{"formula": "Ca2SbBr", "sg": "R-3m", "case": "on the lattice of Sr2SbBr", "xc": "r2SCAN meta-GGA", "theoretical band-gap energy [eV]": 1.62}
{"formula": "In1 Mg5", "sg": "P4/mmm", "xc": "DFT (PBEsol)", "remark": "without LO-TO splitting", "maximum zone-center phonon frequency (no LO-TO splitting) [cm-1]": 236}
{"formula": "La2GaSe", "sg": "R-3m", "xc": "DFT (PBEsol)", "lowest optical phonon frequency at Γ (imaginary shown as negative) [cm-1]": 97.47, "ab-plane electron-phonon resistivity at 300 K [μΩ·cm]": 63.49, "c-axis resistivity due to electron-phonon scattering at 300 K [μΩ·cm]": 115.5, "electron-phonon coupling parameter": 0.490, "electron MFP at 300 K [nm]": 3.395}
{"formula": "Ag2 Cs2 Te4 Ti1", "sg": "C222", "xc": "DFT-LDA", "average volume per atom [Å³/atom]": 32.1}
{"formula": "B2 La1 Ru2", "sg": "Fddd", "xc": "DFT (PBEsol)", "DOS within ~0.2 eV of E_F [states/eV per atom]": 0.432, "shear modulus (VRH average) [GPa]": 57.64, "VRH Young's modulus [GPa]": 156.4, "ν (Hill average)": 0.356, "longitudinal sound speed in the polycrystalline material [km s⁻¹]": 5.632, "speed of sound (shear waves, polycrystal) [km s⁻¹]": 2.660}
{"formula": "Ga1 Y1", "sg": "Cmcm", "case": "lattice parameters set to YSi values", "xc": "r2SCAN+D3(BJ)-ATM", "DOS within ~0.2 eV of E_F [states/eV per atom]": 0.700, "Fermi-surface average of v_F [10⁵ m/s]": 3.299}
{"formula": "Ir2 Na1", "sg": "Fd-3m", "xc": "HISS", "lowest optical phonon frequency at Γ (imaginary shown as negative) [cm-1]": -53.80}
{"formula": "Be1 N2 O1 Sr3", "sg": "P4/mmm", "xc": "DFT (PBEsol)", "remark": "without LO-TO splitting", "maximum zone-center phonon frequency (no LO-TO splitting) [cm-1]": 1202}
{"formula": "InAlSSe", "sg": "Pm", "xc": "r2SCAN+D3(BJ)", "remark": "without LO-TO splitting", "maximum zone-center phonon frequency (no LO-TO splitting) [cm-1]": 444}
{"formula": "Mn1 P4 Ru1", "sg": "P2/m", "xc": "r2SCAN meta-GGA", "total magnetic moment per atom [Bohr magnetons per atom]": 0.32}
{"formula": "Ba1 Ga1 Rh2", "sg": "R-3m", "xc": "PET-OMAD-S (machine-learned potential)", "elastic stiffness c44 [GPa]": 14.16, "ν (Hill average)": 0.282}
{"formula": "Al1 Ga1 Mg3 Se6", "sg": "R3m", "xc": "DFT (PBEsol)", "average volume per atom [Å³/atom]": 24.2}